compound, system, theory, remark, electron-impact TICS at 50 eV [Å²], electron-impact TICS at 70 eV [Å²], electron-impact TICS at 100 eV [Å²], electron-impact TICS at 200 eV [Å²], electron-impact TICS at 500 eV [Å²], electron-impact TICS at 1000 eV [Å²]
gaseous CoEt(CO)3, name: tricarbonyl(ethyl)cobalt, binary-encounter-Bethe (BEB) theory on G0W0 levels//ωB97X-D3(BJ), not checked against measurements, 16.6, 18.5, 18.9, 16.4, 10.5, 6.58
gaseous ReS, name: rhenium monosulfide, binary-encounter-Bethe (BEB) theory on G0W0 levels//ωB97X-D3(BJ), not checked against measurements; a ground state's spin is unsure, 11.1, 11.0, 10.3, 7.75, 4.39, 2.62
gaseous Ni(dmae)2, name: bis(2-dimethylaminoethoxo)nickel, binary-encounter-Bethe (BEB) theory on G0W0 levels//ωB97X-D3(BJ), not checked against measurements, 33.8, 36.5, 36.3, 30.2, 18.6, 11.5
gaseous HfCpF, name: (cyclopentadienyl)fluorohafnium, binary-encounter-Bethe (BEB) theory on G0W0 levels//ωB97X-D3(BJ), not checked against measurements; spin-contaminated, 17.5, 18.2, 17.6, 14.0, 8.24, 5.01
gaseous Ir(thd)(CO), "name: carbonyl(2,2,6,6-tetramethyl-3,5-heptanedionato)iridium", binary-encounter-Bethe (BEB) theory on G0W0 levels//ωB97X-D3(BJ), not checked against measurements, 41.2, 43.7, 42.8, 34.3, 20.3, 12.4
gaseous AlMe2, name: dimethylaluminium, binary-encounter-Bethe (BEB) theory on G0W0 levels//ωB97X-D3(BJ), not checked against measurements, 10.3, 10.4, 9.69, 7.27, 4.09, 2.43
gaseous ZnH, name: zinc monohydride, binary-encounter-Bethe (BEB) theory on G0W0 levels//ωB97X-D3(BJ), not checked against measurements, 4.01, 4.12, 4.00, 3.41, 2.31, 1.54
gaseous Pt(OH)(Me-amd), "name: (N,N'-dimethylacetamidinato)(hydroxo)platinum", binary-encounter-Bethe (BEB) theory on G0W0 levels//ωB97X-D3(BJ), not checked against measurements, 24.3, 25.7, 25.2, 20.3, 12.1, 7.35